Computed values

| formula | symmetry | theory | remark | energy of mixing ΔE_mix (reference states: Sr2TlTaO6 and Ba2TlTaO6, both in space group Fm-3m) [meV per atom] |
|---|---|---|---|---|
| BaSrTlTaO6 | F-43m | r2SCAN+D3(BJ)-ATM | doubtful: the cell and its end members may not have kept one structure | 3.094 |